First-principles data

compound; case; theory; remark; result
InAs:Sn (F-43m, N_Sn = 6.6×10²⁰ cm⁻³, 3.7% of In sites); periodic array of neutral dopants, at the undoped r2SCAN+rVV10 lattice, no spin-orbit coupling; LAK on r2SCAN geometries; the same calculation in HSE06 missed its lab check; theoretical host band gap change from the same number of free electrons alone (jellium countercharge, no dopant atoms) -0.008 eV
Si₃Ge (P-4m2) at a substitutional Te doping level of 1.5×10²¹/cm³ (4.17% of Si positions); ordered alloy, periodic array of neutral dopants, site beside 2 Si and 2 Ge, at the undoped r2SCAN lattice, site symmetry mm2, no spin-orbit coupling; DFT-r2SCAN; "the same calculation in HSE06 missed its lab check; another form is close in energy, and other methods may prefer it"; theoretical host band gap change from the same number of free electrons alone (jellium countercharge, no dopant atoms) -0.017 eV
c-Si (Fd-3m) at a substitutional Bi doping level of 3.9×10²⁰ cm⁻³ (atomic fraction 0.781%); periodic array of neutral dopants, at the undoped r2SCAN lattice, no spin-orbit coupling; TASK on r2SCAN geometries; the same calculation in HSE06 missed its lab check; "theoretical host band gap change from the same number of free electrons alone (jellium countercharge, no dopant atoms) -0.009 eV; m*_opt (undoped host + jellium, same electron concentration) 0.317 m_e; Drude plasma frequency of the pristine host with the same electron concentration and a uniform compensating background 1.30 eV"
rhombohedral InGaZnO₄ (R3m) with Ta substituting for 25% of the Ga (3.1×10²¹ dopants per cm³); crystal with Ga and Zn in separate layers, periodic array of neutral dopants, at the undoped r2SCAN lattice, no spin-orbit coupling; TASK on r2SCAN geometries; the same calculation in HSE06 missed its lab check; "theoretical host band gap change from the same number of free electrons alone (jellium countercharge, no dopant atoms) -0.074 eV; optical band gap widening (undoped host, same electron concentration, jellium background) 1.866 eV; m*_opt (undoped host + jellium, same electron concentration) 0.649 m_e; Drude plasma frequency of the pristine host with the same electron concentration and a uniform compensating background 2.55 eV"
ZnO (P63mc) with Ga on 6.25% of the Zn sites (2.6×10²¹ cm⁻³); periodic array of neutral dopants, at the undoped r2SCAN lattice, no spin-orbit coupling; LAK on r2SCAN geometries; the same calculation in HSE06 missed its lab check; "theoretical host band gap change from the same number of free electrons alone (jellium countercharge, no dopant atoms) -0.026 eV; optical band gap widening (undoped host, same electron concentration, jellium background) 1.948 eV; m*_opt (undoped host + jellium, same electron concentration) 0.579 m_e; Drude plasma frequency of the pristine host with the same electron concentration and a uniform compensating background 2.51 eV"
c-Ge (Fd-3m) at a substitutional P doping level of 6.8×10²⁰ cm⁻³ (atomic fraction 1.56%); periodic array of neutral dopants, at the undoped r2SCAN lattice, no spin-orbit coupling, conduction band edge taken at L; HSE06 on r2SCAN geometries; "this method missed its lab check; the band edge that is followed isn't the host's outermost in this method"; theoretical host band gap change from the same number of free electrons alone (jellium countercharge, no dopant atoms) -0.028 eV
P-4m2 Si₃Ge with 7.5×10²⁰ Ga atoms/cm³ occupying 2.08% of the Si positions; ordered alloy, periodic array of neutral dopants, site beside 2 Si and 2 Ge, at the undoped r2SCAN lattice, site symmetry mm2, no spin-orbit coupling; LAK on r2SCAN geometries; "the same calculation in HSE06 missed its lab check; another form is close in energy, and other methods may prefer it"; "theoretical change in Eg on adding as many holes to the undoped host in jellium 0.015 eV; m*_opt (undoped host + jellium, same hole concentration) 0.360 m_e; bare plasma energy of the undoped host with the same number of holes in jellium 1.70 eV"
GaAs:Si (F-43m, [Si] = 1.4×10²¹ cm⁻³, 6.25% of the As sublattice); periodic array of neutral dopants, at the undoped r2SCAN lattice, no spin-orbit coupling; DFT-r2SCAN; the same calculation in HSE06 missed its lab check; "theoretical change in Eg on adding as many holes to the undoped host in jellium 0.012 eV; increase in the optical gap ΔEg,opt (undoped host, equal hole density in jellium) 0.650 eV; m*_opt (undoped host + jellium, same hole concentration) 0.439 m_e; bare plasma energy of the undoped host with the same number of holes in jellium 2.08 eV"
2H-phase MoS₂ (P63/mmc) with 6.25% substitution of As for S (dopant density 2.3×10²¹ cm⁻³); bulk layered crystal, periodic array of neutral dopants, at the undoped r2SCAN+rVV10 lattice, no spin-orbit coupling; HSE06 on r2SCAN+rVV10 geometries; this method missed its lab check; "theoretical change in Eg on adding as many holes to the undoped host in jellium -0.072 eV; m*_opt (undoped host + jellium, same hole concentration) 0.862 m_e; bare plasma energy of the undoped host with the same number of holes in jellium 1.92 eV"
monoclinic Ga₂O₃ (β phase, C2/m) with a substitutional Cl density of 9.5×10²⁰/cm³ (1.67% of the O lattice sites); periodic array of neutral dopants, site beside 3 Ga (1 of them tetrahedral), at the undoped r2SCAN lattice, no spin-orbit coupling; DFT-r2SCAN; the same calculation in HSE06 missed its lab check; "theoretical host band gap change from the same number of free electrons alone (jellium countercharge, no dopant atoms) -0.012 eV; optical band gap widening (undoped host, same electron concentration, jellium background) 1.039 eV; m*_opt (undoped host + jellium, same electron concentration) 0.425 m_e; Drude plasma frequency of the pristine host with the same electron concentration and a uniform compensating background 1.76 eV"
SiGe:Bi (F-43m, N_Bi = 3.7×10²⁰ cm⁻³, 1.56% of Si sites); ordered alloy, periodic array of neutral dopants, at the undoped r2SCAN lattice, no spin-orbit coupling; TASK on r2SCAN geometries; the same calculation in HSE06 missed its lab check; "theoretical host band gap change from the same number of free electrons alone (jellium countercharge, no dopant atoms) -0.013 eV; m*_opt (undoped host + jellium, same electron concentration) 0.322 m_e; Drude plasma frequency of the pristine host with the same electron concentration and a uniform compensating background 1.25 eV"
3C polytype of SiC (F-43m) with boron substituting for 3.12% of the silicon at a dopant density of 1.5×10²¹ cm⁻³; periodic array of neutral dopants, at the undoped r2SCAN lattice, no spin-orbit coupling; DFT-r2SCAN; the same calculation in HSE06 missed its lab check; "theoretical change in Eg on adding as many holes to the undoped host in jellium 0.039 eV; m*_opt (undoped host + jellium, same hole concentration) 0.714 m_e; bare plasma energy of the undoped host with the same number of holes in jellium 1.71 eV"